Simulation summary

With RPBE, we obtain for an interstitial carbon impurity at the 31° asymmetrical (-5 -3 4)/(-3 2 1) boundary in CuAl2 (θ phase) (ML-potential energy ranking 50 of 95 (1 = lowest energy), solute loading 0.91 atoms per nm²) (remark: not checked against measurements) a segregation energy ΔE_seg from the energetically preferred site in bulk CuAl2 (negative = attractive) of 0.33 eV.